Simulation summary

- Cs₃I₄Re₃S₄ (space group Fm-3m, cubic): r²SCAN+rVV10 magnitude of e²qQ/h at the Re site 214 MHz, maximum rhenium nuclear quadrupole resonance (NQR) frequency 64.1 MHz, electric field gradient V_zz at S 0.66 ×10²¹ V/m², electric field gradient asymmetry η at the sulfur nucleus 0.00, magnitude of e²qQ/h at the S site 1.11 MHz, maximum sulfur nuclear quadrupole resonance (NQR) frequency 0.554 MHz
- Ac₂K₃S₆Sm (space group C2/m, monoclinic): r²SCAN+rVV10 potassium 3p occupation number per atom 6.0, occupied K 3p band centre relative to the VBM -12.42 eV, samarium 5d occupation number per atom 1.7, actinium 6d occupation number per atom 1.8, actinium 5f occupation number per atom 0.5, occupied Ac 5f band centre relative to the VBM -1.70 eV
- AuPdZn₆ (space group C2/m, monoclinic): DFT (r2SCAN) width of the hyperbolic frequency range 0.00 eV, absorptive part ε_2 of the interband dielectric function averaged from 800 to 2500 nm 37
- Mg8Ga2Sn (space group C2/m): DFT (r2SCAN) Ga 4s partial density of states at the Fermi level per eV per Ga atom 0.037, Ga 4p partial density of states at the Fermi level per eV per Ga atom 0.26, Sn 5s partial density of states at the Fermi level per eV per Sn atom 0.027, Sn 5p partial density of states at the Fermi level per eV per Sn atom 0.18
- Ca₂MnO₅Zn (space group Cmc2₁, orthorhombic): r²SCAN+U electric field gradient V_zz at Zn 9.53 ×10²¹ V/m², electric field gradient asymmetry η at the zinc nucleus 0.86, magnitude of e²qQ/h at the Zn site 28.1 MHz, maximum zinc nuclear quadrupole resonance (NQR) frequency 7.60 MHz, electric field gradient V_zz at Mn -5.80 ×10²¹ V/m², electric field gradient asymmetry η at the manganese nucleus 0.58
- AgAl₃Zn₆ (space group P-3m1, trigonal): DFT (r2SCAN) average atomic basin volume of silver from Bader analysis 16.9 Å³, average atomic basin volume of zinc from Bader analysis 15.8 Å³, average atomic basin volume of aluminum from Bader analysis 13.4 Å³
- CuRbScSe₃ (space group P2₁/m, monoclinic): r²SCAN+rVV10 reflectivity (450 nm) 23 %, reflectivity (550 nm) 17 %, reflectivity (633 nm) 16 %, reflectivity (650 nm) 15 %
- trizinc tellurate (space group R-3, rhombohedral): r²SCAN with spin–orbit coupling spin splitting of the valence band 0.00 meV, valence-band spin-splitting constant 0.00 eV Å, conduction-electron spin splitting 0.00 meV, spin-splitting parameter α of the conduction band 0.00 eV Å
- Sr2PtAu3Al4 (space group P-4m2): DFT (r2SCAN) reflectivity (450 nm) 64 %, reflectivity (550 nm) 66 %, reflectivity (633 nm) 67 %, reflectivity (650 nm) 67 %
- EuFe₂P₂ (space group I4/mmm, tetragonal): DFT (r2SCAN) reflectivity (450 nm) 42 %, reflectivity (550 nm) 53 %, reflectivity (633 nm) 51 %, reflectivity (650 nm) 51 %
- C₁₀H₂₄GaN₃ (space group P-1, triclinic): r²SCAN+rVV10 second-order elastic constant C45 -0.4 GPa, second-order elastic constant C46 1.0 GPa, second-order elastic constant C56 -0.2 GPa
- ScSnTi₂ (space group Cmcm, orthorhombic): DFT (r2SCAN) (remark: metallic, and in good metals electrons carry most of the heat) Pugh's ductility index (B/G) 1.74, v_l 5.60 km/s, transverse acoustic velocity 3.19 km/s, mean sound velocity v_m 3.55 km/s, Debye temperature (Θ_D) 386 K, κ_min 0.89 W/m·K
- InTaO4 (space group C2/m): hybrid DFT (HSE06) calculated E_g^dir 5.73 eV, calculated E_gap with SO coupling 5.18 eV, calculated lowest direct bandgap including spin-orbit interaction 5.73 eV
- Hf₂MoPd (space group P4/mmm, tetragonal): DFT (r2SCAN) interband ε_2 at 3 eV 17, interband ε_2 at 5 eV 13
- BeBr₆Cd₂ (space group C2/c, monoclinic): r²SCAN+rVV10 average Bader charge of Cd 1.05 e, average Bader charge of Be 1.69 e, average Bader charge of Br -0.63 e
- vanadium diantimonide (space group I4/mcm, tetragonal): DFT (r2SCAN) unscreened intraband plasma energy 2.22 eV, lowest unscreened intraband plasma energy over electric-field directions 1.91 eV, lowest plasmon energy 17.89 eV, solar absorptance of an opaque sample 44 %, light transmittance τ_v of a 10 nm layer 15 %, width of the hyperbolic frequency range 0.00 eV